First-principles data

Within DFT-r2SCAN, Al₃Sc [Pm3̄m, #221] (L12 structure, in biaxial tension in (100), equal strains in the plane, free along its normal) is found to have an Al-Sc bond length (most elongated bond) under a biaxial strain of 0% of 2.887 Å, an Al-Sc bond length (most elongated bond) under a biaxial strain of 0.8% of 2.910 Å, an Al-Sc bond length (most elongated bond) under a biaxial strain of 2% of 2.945 Å, an Al-Sc bond length (most elongated bond) under a biaxial strain of 4% of 3.002 Å, an Al-Sc bond length (most elongated bond) under a biaxial strain of 6% of 3.060 Å and an Al-Sc bond length (most elongated bond) under a biaxial strain of 8% of 3.118 Å.